An O atom (bonded to 2 In and 1 Ga; 3.48 Å from the defect) at interstitial H (charge -1; as H on metal; nearest metals Zn at 1.6 Å, Zn at 1.8 Å, Zn at 2.9 Å, In at 3.3 Å and Ga at 3.5 Å) in amorphous 1:2:1 indium-gallium-zinc oxide was studied in r2SCAN (remark: not checked against measurements; a learned potential made the glass; usually not the lowest form at this charge; includes a lasting rearrangement of the glass; without the cell's charged background, about 0.2 eV higher per unit of positive charge; with the core hole its sign may differ), where its O 1s BE shift (initial state only) vs. mean O BE of the defect-free film equals -0.69 eV and its initial-state chemical shift of the O 1s XPS binding energy from the same atom's defect-free value equals 0.17 eV.
Within transition-state theory on HSE06-D3(BJ)//r²SCAN+rVV10, the reaction O-Co(C5H5)* + MeOH → O-Co(OMe)* + CpH (co-reactant's ligand exchange; following O-H* + CoCp2 → O-Co(C5H5)* + CpH; the grafted Co is bonded to one O and one OH of the surface) on α-cristobalite SiO2(101) terminated by 4.9 non-geminal single silanol groups per nm² (1.63 nm² cell) (remark: r2SCAN+rVV10 missed its lab check on barriers; a spin crossing wasn't calculated; the products lie above the transition state; the reference surface isn't in its lowest form; the reference surface relaxed to a lower form) is found to have a log10 r (r in s⁻¹ per free site), from the gas phase at 1 Torr and 100 °C of -0.3, a log10 r (r in s⁻¹ per free site), from the gas phase at 1 Torr and 200 °C of -0.2, a log10 r (r in s⁻¹ per free site), from the gas phase at 1 Torr and 300 °C of 0.0 and a log10 r (r in s⁻¹ per free site), from the gas phase at 1 Torr and 400 °C of 0.1.
A recoiling O atom in InGaZnO4 (layered, Ga/Zn-ordered structure, axes b < a < c, bonded to 1 Ga and 3 In, 182-atom cell at 0 K, kicked about 3° off [100], 62° from pointing at a bonded neighbour, on a line that passes 0.9 Å from the In atom 3.9 Å ahead) was studied in r²SCAN molecular dynamics (remark: may be off, as a trajectory didn't conserve energy well), where its greatest distance of the primary recoil atom from its original site for an initial kinetic energy of 14.3 eV equals 4.00 Å.
Within harmonic transition-state theory on RPBE//rev-vdW-DF2, the reaction Ir(EtCp)(chd)* + O* → Ir(cyclo[CH2CHCHCHCHCH])(EtCp)* + OH* on Ir(211) precovered with 7.7 O per nm² (1.82 nm² cell, chd: 1,3-cyclohexadiene) (remark: an adsorbate's ring lies on the surface, and has nearly left its metal; may be too fast, as any rise to the separated fragments isn't counted) is found to have a log10 of the forward reaction rate per site in s⁻¹ at unit coverages and 200 °C of 5.9, a log10 of the forward reaction rate per site in s⁻¹ at unit coverages and 300 °C of 7.2 and a log10 of the forward reaction rate per site in s⁻¹ at unit coverages and 400 °C of 8.0.